First-principles data

- LaYbSe2S (space group Cmc21): DFT-r2SCAN electron band mass 0.55 mₑ
- monoclinic NaCsI2O6 (space group Pm, no. 6): DFT-r2SCAN electron band mass 0.62 mₑ
- MoWS3Se, two-dimensional crystal: revTPSS electron band mass 0.40 mₑ
- monoclinic C12H16CdN2S8 (space group C2/m, no. 12): HSE06+D3(BJ) electron band mass 1.60 mₑ
- Pb2ZnS2Se (space group Cmc21), -0.5% biaxial strain in the (001) plane: DFT-PBEsol electron band mass 0.37 mₑ
- monoclinic SnPb2MgTe3S (space group Pm, no. 6): DFT (LDA) (remark: doubtful) electron band mass 0.24 mₑ
- Zn4P6N12S (space group I-43m), -4.5% uniaxial strain along [111]: DFT-r2SCAN (remark: doubtful) electron band mass 0.82 mₑ
- monoclinic C2HgN2Se2 (space group C2/m, no. 12), P = 1 GPa: HSE06+D3 electron band mass 0.67 mₑ
- orthorhombic lead zinc sulfide Pb3ZnS4 (space group Pmn2_1, no. 31): DFT-PBEsol electron band mass 0.32 mₑ
- tetragonal strontium scandium oxide Sr3Sc2O6 (space group I4/mmm, no. 139), applied [100]–[001] shear of +6.75%: optB88-vdW electron band mass 1.36 mₑ
- orthorhombic barium calcium magnesium arsenide BaCaMg4As4 (space group Cmme, no. 67): DFT-PBEsol (remark: doubtful: the gap is so narrow that the bands may be inverted) electron band mass 0.25 mₑ
- triclinic C10H12P2O4 (space group P-1, no. 2): HSE06+D3 electron band mass 1.47 mₑ
- LuSc3C3 (space group Cc): r2SCAN+SOC electron band mass 0.21 mₑ
- cubic magnesium ruthenium hydride Mg2RuH6 (space group Fm-3m, no. 225), P = 6 GPa: r2SCAN-L electron band mass 0.75 mₑ
- ilmenite-type ZnSiO3, +2.4% [0001] uniaxial strain: DFT-r2SCAN electron band mass 0.36 mₑ
- monoclinic SbAs3Se6 (space group P2_1/m, no. 11), -0.8% [100] uniaxial strain: rev-vdW-DF2 electron band mass 0.20 mₑ